Formula & System & Theory & Remark & Result \\
\hline
amorphous SiO_x (x = 1.5) in a supercell of composition Si$_{44}$O$_{66}$ & one H2O molecule & transition-state theory on r2SCAN on r2SCAN+rVV10 geometries & not checked against measurements; the glass is a bond-switching model; may hold only below about 10^2 Pa; uncertain by an order of magnitude or more; a real film may be far more permeable & median log10 gas permeability over 5 cells (mol·m⁻¹·s⁻¹·Pa⁻¹, dilute limit, 25 °C) -24.5 \\
an O vacancy with added H near the interface of amorphous SiO2 on amorphous InGaZnO4 (model 2) & 0.5 Å into the amorphous SiO2 from interface 2 & hybrid DFT (HSE06) & one site in one model; the passivant doesn't stay bonded at the defect; its depth differs with its charge & net spin magnetic moment in charge state +3 0.00 μB; shortest bond distance from the H atom, to a neighbouring O, charge state +3 0.961 angstrom; net atomic charge on the H atom from IAO population analysis, charge state +3 0.40 e \\
CaCu5-type Cu$_5$Y & at the r2SCAN equilibrium geometry & LAK + Boltzmann transport with a constant mean free path & the same calculation in r2SCAN missed its lab check; so anisotropic that a polycrystal's value can lie far from the mean & ordinary R$_H$ (B ∥ a, B → 0, 295 K) -0.633 ×10⁻¹⁰ m³/C; ordinary Hall coefficient R$_0$ in the low-field limit (T = 295 K, H ∥ c, negative for electrons) -3.08 ×10⁻¹⁰ m³/C; direction-averaged ordinary low-field Hall coefficient R$_H$ at 295 K (negative for electrons) -1.45 ×10⁻¹⁰ m³/C \\
bare Au(111) & ordered monolayer of the carboxylic acid C13H26O2 (R-COOH → RCOO* + ½ H2, R = dodecyl), 4.58 molecules per nm², 1 per cell & rev-vdW-DF2 & this kind of calculation missed its lab check; such changes were mostly too negative; without the herringbone reconstruction & work function shift relative to the uncoated surface -0.89 eV \\